Simulation summary

Formula & Space group & System & Functional & Remark & Result \\
\hline
amorphous phase of InGaZnO$_{4}$ (3 K/ps quench) & - & O atom (bonded to 2 In, 1 Ga and 1 Zn; 2.88 Å from the defect) at interstitial H (charge -1; as H on metal; nearest metals Zn at 1.7 Å, In at 1.8 Å, In at 2.8 Å, Ga at 3.3 Å and Zn at 3.5 Å) & r2SCAN meta-GGA & such values missed their lab check; a learned potential made the glass; usually not the lowest form at this charge; the sign means little, as η is near 1 & quadrupole coupling C_Q of ¹⁷O -2.54 MHz; field-gradient asymmetry η 0.92 \\
zircon-type hafnium(IV) silicate & - & H interstitial paired with the H interstitial, charge 0, atom: Hf with 8 O at 2.12 to 2.26 Å and 2 H at 2.22 Å, 2.2 Å from the defect & HSE06 ΔSCF on r2SCAN geometries & such values missed their lab check, which had only other elements; the frozen core may make Hf's shifts 10 to 20% too large & core-level Hf 4f binding-energy shift (relative to the perfect crystal) 0.16 eV \\
amorphous InGaO_x (In/Ga = 1/1) & - & O atom (bonded to 4 In; 2.96 Å from the defect) at interstitial H (charge -1; as H on metal; nearest metals In at 1.8 Å, Ga at 2.3 Å, Ga at 2.9 Å, In at 3.0 Å and Ga at 3.2 Å) & r2SCAN meta-GGA & such values missed their lab check; a learned potential made the glass; usually not the lowest form at this charge & quadrupole coupling C_Q of ¹⁷O -3.58 MHz; field-gradient asymmetry η 0.53 \\
monoclinic HfO2 & P21/c & W on Hf's site next to a vacancy of O, in its lowest form at each charge & r2SCAN meta-GGA & the supercell may bias an open shell's anisotropy; not checked against measurements & lowest principal value of the elastic dipole (positive if it expands the crystal) (charge 0) -6.7 eV; middle principal value of the elastic dipole (positive if it expands the crystal) (charge 0) -4.6 eV; highest principal value of the elastic dipole (positive if it expands the crystal) (charge 0) -3.9 eV \\
Ga$_{2}$O$_{3}$ with an amorphous structure & - & O atom (bonded to 3 Ga; 3.45 Å from the defect) (the lower in coupling of 2 such) at an O vacancy holding one H (charge -1; as H on metal; the missing O was bonded to 4 Ga; nearest metals Ga at 1.2 Å, Ga at 1.5 Å, Ga at 3.2 Å, Ga at 3.4 Å and Ga at 3.4 Å) & LAK on r2SCAN geometries & such values missed their lab check; a learned potential made the glass; metals trap two of the electrons, and in HSE06 such forms are almost never as stable as charge +1 & quadrupole coupling C_Q of ¹⁷O 3.92 MHz \\
otherwise Br-covered Si(001) with a (2×1) reconstruction & - & reaction SiH3CH3(g) → SiH2CH3* + H* (dissociative adsorption) at the two atoms of one dimer (bare Si and bare Si), 2.36 nm² cell & transition-state theory on HSE06-D3(BJ)//r2SCAN+rVV10 with a ωB97M-V cluster correction & r2SCAN+rVV10 missed its lab check on barriers & log10 of the rate of crossing the barrier in s⁻¹ (from the gas at 1 Torr, per free site, 400 °C) 4.3; log10 of the rate of crossing the barrier in s⁻¹ (from the gas at 1 Torr, per free site, 600 °C) 3.7; log10 of the rate of crossing the barrier in s⁻¹ (from the gas at 1 Torr, per free site, 800 °C) 3.4; log10 of the rate of crossing the barrier in s⁻¹ (from the gas at 1 Torr, per free site, 1000 °C) 3.2; log10 of the rate constant of crossing the barrier in s⁻¹ (from the adsorbed state, 400 °C) 9.7; log10 of the rate constant of crossing the barrier in s⁻¹ (from the adsorbed state, 600 °C) 10.4 \\
fluorine substituting for oxygen in amorphous indium zinc oxide with In:Zn = 1:2 & - & at an O site originally bonded to Zn at 1.93 Å, Zn at 2.07 Å, Zn at 2.07 Å, Zn at 2.15 Å, Zn at 2.16 Å & HSE06 (relaxed in HSE06) & a learned potential made the glass; not checked against measurements; one site in one model & reaction energy of filling the O vacancy (negative if favourable) (from ½F2, charge 0 when empty and +1 when filled, Fermi level at the conduction band minimum) -4.36 eV; reaction energy of filling the O vacancy (negative if favourable) (from ½F2, charge +2 when empty and +1 when filled, Fermi level at the conduction band minimum) -2.98 eV \\
α-cristobalite SiO2(101) with 4.9 single silanols per nm² & - & band of the torsion of OH bonded to Si (mixed with the bend of HfH bonded to five C, N and O; the lower in wavenumber of 2 such; one mode per cell) at the reacting site after the step O-Hf(C5H5)(NMe2)2* → O-HfH(C5H5)(NMe2)* + MeN=CH2 (earlier: HfCp(NMe2)3 binds at O-H and loses NMe2 as HNMe2), 1.6 nm² cell & rev-vdW-DF2 & such values missed their lab check in r2SCAN+rVV10; the product may have lower forms; less sure, as it couples to atoms that were held & harmonic wavenumber 441 cm-1 \\
CH2C(O)CHCHCH adsorbed on Mo(110) & - & - & RPBE//rev-vdW-DF2 & the same calculation in rev-vdW-DF2 missed its lab check & formation energy (against CH4(g), H2O(g) and H2(g)) 4.95 eV \\
the aqueous equilibrium [Co(H2O)6]²⁺ + C3H4N2 ⇌ [Co(C3H4N2)(H2O)5]²⁺ + H2O & - & ligand, in any protonation state: imidazole & ωB97M-V/C-PCM//B3LYP-D4 with no outer waters & the same calculation in ωB97M-V/SMD missed its lab check & log10 of the binding constant at 25 °C 4.6 \\
freestanding (001)-oriented tetragonal Hf$_{0.5}$Zr$_{0.5}$O$_{2}$ (P42/nmc) thin film with a thickness of 2 cation layers & - & indexed on a 3.6 × 3.6 × 5.2 Å cell, Hf and Zr in alternate planes, with 2 H2O taken up on each face per 26 Å² cell & HSE06 on r2SCAN+rVV10 geometries & not checked against measurements; the film left that phase as it relaxed, and what it became depends on the search; sensitive to the arrangement of H; the k-mesh can miss a band edge & ionisation energy (mean of both faces) 6.46 eV; electron affinity (mean of both faces) 0.77 eV; calculated band gap (counting any surface states) 5.69 eV \\
displacement of one H$_{2}$O from aqueous [Cr(H$_{2}$O)$_{6}$]³⁺ by Cl⁻ to form [CrCl(H$_{2}$O)$_{5}$]²⁺ & - & - & r2SCAN-D4/SMD//B3LYP-D4 with no outer waters & the same calculation in ωB97M-V/SMD missed its lab check; the method's mean absolute error on like measurements is 8.8 log units & log10 of the binding constant at 25 °C 12.6 \\
bare Si(100), with buckled dimers (p(2×2)) versus amorphous Si3N4 with 4.3 NH2 and 4.3 NH per nm² & - & initial uptake of PH3 with no inhibitor, precursor at 10 Pa & transition-state theory on HSE06-D3(BJ)//r2SCAN+rVV10 (no better than guessing on published processes) & r2SCAN+rVV10 missed its lab check on sticking probabilities; first steps on ideal surfaces, not a film's selectivity; one patch of a glass that a learned potential made; the limits are for a further step that takes 1 s or no time; the slab has a lower form; this approach missed its lab check on selectivity; uptake on Si3N4 may be too low; uptake on bare Si may be too low & lower limit of log10 of the uptake rate on bare Si over that on Si3N4 (400 °C) 8.7; lower limit of log10 of the uptake rate on bare Si over that on Si3N4 (500 °C) 6.5; lower limit of log10 of the uptake rate on bare Si over that on Si3N4 (600 °C) 4.4; upper limit of log10 of the uptake rate on bare Si over that on Si3N4 (400 °C) 16.0; upper limit of log10 of the uptake rate on bare Si over that on Si3N4 (500 °C) 16.1; upper limit of log10 of the uptake rate on bare Si over that on Si3N4 (600 °C) 15.4 \\
first transition state in the aqueous cleavage of the Hf-O bond of HfF3-OSi(OH)3 (a cluster model of a silicate of Hf) by H2O2 (keeping its O-O bond) & - & 3 further explicit waters, etchant at 1 mol/L, a path on which the metal first binds the new group; at this point: Hf-O forms & B3LYP-D4/C-PCM & - & Hf-O distance (bond to the leaving group) 2.054 Å; magnitude of the imaginary frequency 104 cm-1; Hf-O distance (forming bond) 2.857 Å; angle between the forming bond and the bond to the leaving group 64 degrees \\
sapphire (aluminum(III) oxide) & - & P dopant on an O site, net spin 0 μB at charge +3 and 1 μB at charge +2, in a metastable form at charge +2 & r2SCAN meta-GGA & it has rearranged away from the named sites; one charge is never the lowest (negative U); such values missed their lab check & emission width at 0 K (electron capture at charge +3) 0.55 eV; emission width at 0 K (hole capture at charge +2) 0.56 eV \\
amorphous-phase Si$_{4}$O$_{5}$N$_{2}$ & - & one H2O molecule, at one cell's bottleneck, in a ring of 8 Si, 3 N and 5 O atoms, centred 2.07 Å from the nearest atom of the undisturbed glass, closest contact H to O 1.73 Å & r2SCAN+rVV10 & a learned potential made the glass; for the intact gas, which may also react with the glass; a lower path may be missing & length of the hop over the barrier 2.6 Å; largest net move of an atom of the glass in the hop over the barrier 0.6 Å; barrier of that single hop from its shallower side (at coarser settings) 0.39 eV; barrier of that single hop from its deeper side (at coarser settings) 1.42 eV \\
reactant complex of the gas-phase reaction HfCl4 + cyclo[NHSiH2NHSiH2] → Hf(cyclo[NSiH2NHSiH2])Cl3 + HCl & - & singlet; second reactant: a molecular model of a silazane ring of two Si; surface modeled: silicon nitride & ωB97X-D3(BJ) & - & total Hirshfeld charge on the first reactant's atoms -0.18 e \\
amorphous In-Ga-Zn-O (In:Ga:Zn = 2:2:1) & - & Ga atom (bonded to 4 O at 1.80 to 1.86 Å) (the lower in coupling of 2 such), defect-free, quenched sample 2 & HSE06 on r2SCAN geometries & such values missed their lab check; a learned potential made the glass; the sign means little, as η is near 1 & quadrupole coupling C_Q of ⁷¹Ga -14.5 MHz \\
interstitial H in amorphous In-Ga-Zn oxide (In:Ga:Zn = 5:1:3) & - & Fermi level at the conduction band minimum, against ½H2 & r2SCAN meta-GGA & a learned potential made the glass; the activation energy is too high, to judge by measurements & standard deviation over samples of the lowest formation energy plus long-range migration barrier (charge +1) 0.07 eV \\
gas-phase reaction AsCl2(SMe) → AsCl2 + SMe & - & - & a collision-limit estimate on PBE0-D3(BJ) & not checked against measurements & log10 of an upper bound on the high-pressure rate constant in s⁻¹ (200 °C) -7.8; log10 of an upper bound on the high-pressure rate constant in s⁻¹ (300 °C) -3.2; log10 of an upper bound on the high-pressure rate constant in s⁻¹ (400 °C) 0.0 \\
hfac adsorbed on Ir(111) & - & hfac: hexafluoroacetylacetonate & optB88-vdW//rev-vdW-DF2 & the same calculation in rev-vdW-DF2 missed its lab check & formation energy (against H2O(g), CH4(g), HF(g) and H2(g)) 8.30 eV \\
c-boron nitride & - & H interstitial, charge +1, no free-carrier scattering, 1e20 defects/cm³, 300 K, relaxation-time approximation & PBEsol (partly with r2SCAN force constants) + T-matrix and Boltzmann transport & the same calculation in r2SCAN missed its lab check on dopants that give free carriers; the defect's scattering is probably a little low; from a small supercell, whose images affect the defect strongly; rough, as an atom is too loosely held to be harmonic & phonon frequency (below which 50% of the heat is carried) 11 THz; phonon mean free path (below which 50% of the heat is carried) 120 nm \\
cubic rocksalt (B1) Al$_{0.75}$Sc$_{0.25}$N doped with zirconium on 6.25% of the cation sites, charge-balanced by vacancies on 2.08% of the cation sites & - & stress-free, one quasi-random Al32Sc12Zr3N48 cell & DFT (PBEsol) & the same calculation in r2SCAN+rVV10 missed its lab check & energy relative to the wurtzite phase 41.0 meV per formula unit \\
amorphous Si$_{3}$N$_{4}$ surface terminated with 4.3 NH$_{2}$ and 4.3 NH per nm² & - & etch step (*N)SiF3 + H2O(g) → *NH + SiF3(OH)(g) (H2O breaking the last Si-N back bond; once the site has reacted with 2 HF; the site also has a dative bond to *NH2), at the Si that starts bonded to F at 1.61, F at 1.61, F at 1.63, N at 1.73 and N at 2.15 Å, whose 1.73 Å bond breaks, 1.16 nm² cell & HSE06-D3(BJ)//r2SCAN+rVV10 & not checked against measurements; its edge-sharing tetrahedra may be unusually reactive; one patch of a glass that a learned potential made; one site of one small amorphous model; the surface is metastable, as it has a lower form & reaction energy (from the separated reactants to the separated products) -0.03 eV; reaction energy (from the separated reactants to the adsorbed products, before desorption) -0.74 eV; desorption energy of the gaseous product 0.70 eV \\
Au6 cluster on Cu(100) & - & unreacted with the surface & DFT (PBEsol) & the same calculation in r2SCAN+rVV10 missed its lab check; a larger cell may hold a lower, longer shape & energy of the heaped or upright form less the flat-lying form 0.78 eV \\
polar orthorhombic HfO$_{2}$ whose cation sites are 3.12% La and 3.12% Sc, with 1.56% of the O sites vacant to compensate & - & stress-free, one quasi-random Hf30LaScO63 cell & HSE06 on r2SCAN+rVV10 geometries & not checked against measurements & calculated band gap (counting any defect levels) 5.03 eV \\
uncovered (110) face of tungsten & - & C atom (bonded to 2 H and 2 C; C-C 1.52 to 1.53 Å) of intact adsorbed HexSH, coverage 0.88 per nm² & PBEsol ΔSCF on r2SCAN+rVV10 geometries & its lab check passed, but had no case like this; at best metastable, as a reacted form is lower; the hole is probably overscreened in this small cell; a charge-transfer final state, so the main line may lie higher & core-level C 1s binding energy (from the Fermi level, calibrated to one measured line) 285.50 eV \\
SiCl2 adsorbed on Si-terminated tetragonal MoSi2(112) & - & - & detailed balance with unit sticking on optB88-vdW//rev-vdW-DF2 & the same calculation in rev-vdW-DF2 missed its lab check on binding energies & log10 of the desorption rate constant in s⁻¹ (200 °C) -4.4; log10 of the desorption rate constant in s⁻¹ (300 °C) -0.7; log10 of the desorption rate constant in s⁻¹ (400 °C) 1.9 \\
Al on Zr's site in amorphous Ni50Zr50 & - & mean over sites & RPBE on r2SCAN geometries & not checked against measurements; a learned potential made the glass; some hops differ from the host atom's; only 2 sites gave a value; sites were chosen for an easy hop of the host's atom & binding energy to a neighbouring Zr vacancy (positive if they attract) -0.07 eV \\
gas-phase dissociation MoCl4(NEt2) → MoCl3(NEt2) + Cl & - & - & r2SCAN-D4//ωB97X-D3(BJ) & not checked against measurements & bond dissociation energy at 0 K 2.58 eV \\
amorphous In-Zn oxide (In:Zn = 1:1) & - & O atom (bonded to 3 In; to 3 In and 1 Zn without the defect; 2.60 Å from the defect) at an O vacancy (charge +2; the missing O was bonded to 4 In; nearest metals In at 2.1 Å, In at 2.3 Å, In at 2.6 Å, In at 2.7 Å and Zn at 3.0 Å) & r2SCAN meta-GGA & not checked against measurements; a learned potential made the glass; includes a lasting rearrangement of the glass; without the cell's charged background, about 0.2 eV higher per unit of positive charge; with the core hole its sign may differ & initial-state O 1s binding-energy shift (relative to its element's mean in the defect-free film) 0.23 eV; initial-state O 1s binding-energy shift (relative to the same atom without the defect) -0.01 eV \\
rock salt lanthanum monoantimonide & - & r2SCAN structure & PBEsol + Boltzmann transport with a constant mean free path & the same calculation in r2SCAN missed its lab check; without dispersion, so weakly bound layers or chains may lie too far apart & ordinary weak-field Hall coefficient at 295 K (negative if electron-like) -26.6 ×10⁻¹⁰ m³/C \\